Calculated properties

| Compound | Symmetry | Functional | E_form [eV/atom] |
|---|---|---|---|
| LaPt2Zn2 | I4/mmm | r2SCAN meta-GGA | -0.9 |
| Mg4Pt2AgPd5 | C2/m | r2SCAN meta-GGA | -0.6 |
| Zr7TiSi4 | Amm2 | PET-OMat-S (machine-learned potential) | -0.8 |
| CsMgTlCl6 | P312 | PET-MAD-S 1.6+D3(BJ) (machine-learned potential) | -1.7 |